First-principles data

Within ωB97M-V//ωB97X-D3(BJ), gaseous Co(OAc)3 (name: tris(acetato)cobalt) (remark: spin-contaminated) is found to have a negative-ion energy change on relaxing from the neutral's geometry of -2.03 eV.